compound	symmetry	functional	result
Co$_3$Ni$_2$Ir$_2$	C2/m	r2SCAN	cell volume per atom 12.0 Å³/atom
CeAgVO$_5$	C2/c	r2SCAN	m$_h$* (7° from c) 3.5 m_0; effective hole mass parallel to b 7.8 m_0; m* of holes at 7° from the normal to (100) 7.9 m_0